compound; symmetry; method; other spins edge below the valence band top [eV]; other spins edge above the conduction band bottom [eV]
FeRu2(CO)6Cl6·3H2O; P-1; r2SCAN+U+rVV10; 0.89; 0.02
LiTl2MoF6; Fm-3m; r2SCAN+U; 1.14; 0.17
LuTiO3; Cc; r2SCAN+U; 0.34; 0.10
RbK2PuBr6; P21/c; r2SCAN+U; 1.13; 1.71
Ba2VSe3F2; Pnma; r2SCAN meta-GGA; 0.84; 0.76
C34H32CoN6O6; P-1; r2SCAN+rVV10; 0.26; 0.00
Na3VCl6; C2; r2SCAN+U+rVV10; 0.94; 1.23
NiFe2(PO4)2; P2_1/c; r2SCAN+U; 0.02; 0.56
KPbTiCl6; Cc; r2SCAN+U+rVV10; 1.48; 0.53
KLiMnBr6; P312; r2SCAN+U+rVV10; 0.08; 2.30
TlCaCeBr6; P-31c; r2SCAN+U; 0.80; 0.85
NaEuBO3; C2/m; r2SCAN meta-GGA; 4.11; 0.40